Crystal; Case; Functional; Remark; Result
a-SiO2 (4.1 OH/nm²); "reaction HexSH → C6H13S* + H* (by S-H scission, opening one of the surface's Si-O bonds; HexSH = hexanethiol), surface cell area 1.45 nm², p = 10 Pa"; transition-state theory on HSE06-D3(BJ)//r2SCAN+rVV10; "r2SCAN+rVV10 missed its lab check on sticking probabilities; a lower path may exist; one patch of a glass that a learned potential made; the saddle covers only part of the step; the slab has a lower form; with estimated vibrations"; log10 of the forward rate constant from the adsorbed state (s⁻¹) at 250 °C -4.5
amorphous Si3N4 film surface with NH2 and NH site densities of 4.3 and 4.3 nm⁻², respectively; "reaction N-H* + Ru(PhEt)(Et-chd) → N-Ru(Et-chd)(PhEt·H)* (Ru(PhEt)(Et-chd) = (1-ethyl-1,4-cyclohexadiene)(ethylbenzene)ruthenium) at a full inhibitor layer of butanal (bound by butanal → C4H8O*; 0.9 per nm²), surface cell area 1.16 nm², p = 10 Pa"; transition-state theory on rev-vdW-DF2//r2SCAN+rVV10; "not checked against measurements; an unconfirmed saddle; its edge-sharing tetrahedra may be unusually reactive; one patch of a glass that a learned potential made; the slab has a lower form; with estimated vibrations"; log10 of the forward rate constant from the adsorbed state (s⁻¹) at 250 °C -6.5
a-HfO2 (6.7 OH/nm²); "reaction O-H* + MoCl5 → O-MoCl4* + HCl at a full inhibitor layer of butanethiol (bound by BuSH + OH* → C4H9S* + H2O; 3.3 per nm²), surface cell area 1.19 nm², p = 10 Pa"; transition-state theory on HSE06-D3(BJ)//r2SCAN+rVV10; "not checked against measurements; from a constrained structure, not a true saddle; one patch of a glass that a learned potential made; the products lie above the transition state; with estimated vibrations"; log10 of the forward rate constant from the adsorbed state (s⁻¹) at 400 °C 1.6
a-Al2O3 (7.2 OH/nm²); "reaction [C2H3O2]* + MoO2Br2 → Br* + [C2H3O2]MoO2Br* at a full inhibitor layer of acetic acid (bound by AcOH + OH* → C2H3O2* + H2O; 5.4 per nm²), surface cell area 1.11 nm², p = 10 Pa"; transition-state theory on optB88-vdW//r2SCAN+rVV10; "not checked against measurements; from a constrained structure, not a true saddle; one patch of a glass that a learned potential made; the reference layer relaxed to a lower form; the slab has a lower form; with estimated vibrations"; log10 of the forward rate constant from the adsorbed state (s⁻¹) at 400 °C 2.8